Computed values

We ran PBEsol on rock-salt NaF (Fm-3m) and found that its lattice constant a is 4.646 Å, its density is 2.781 g/cm³, its mean distance to the nearest neighbour is 2.323 Å and its mean distance from Na to its 6 nearest neighbours is 2.323 Å. In experiments on it, a = 4.63 Å (298 K) and the density is 2.79 g/cm³ (293 K). We ran PBE on GaAl5N6 (R3) and found that its lattice constant a is 5.442 Å and its lattice constant c is 15.18 Å. We ran PBEsol on substitutional W on the Li site in LiNiZn2 (Fm-3m) (12.5% W doping) and found that its lattice constant a is 5.798 Å, its mean distance from the doped site to its 8 nearest neighbours is 2.621 Å and its change in volume per atom is 0.876 %. When Ga substituting for Zn (site 1 of 4) in MgZn2O3 (P3m1) (8.33% Ga) is calculated with PBE, the lattice constant a is 3.303 Å, the lattice constant c is 15.72 Å, the mean distance from the doped site to its 4 nearest neighbours is 1.911 Å and the change in volume per atom is 0.748 %.